First-principles data

According to HSE12s, Au₂ZnIn₃ (space group #224) (on the lattice of Au2Al3Zn) has a bulk elastic modulus of 207 GPa. According to PBEsol, Sc2Rh4TlAl (space group P4/mmm) has a bulk elastic modulus of 173 GPa. At the MACE-MPA-0 (machine-learned potential) level, Pd₂CoSn₄ (space group #12) shows a bulk elastic modulus of 71 GPa. According to PET-OMat-S (machine-learned potential), CuSn₂Te₃ (space group #71) has a bulk elastic modulus of 49 GPa.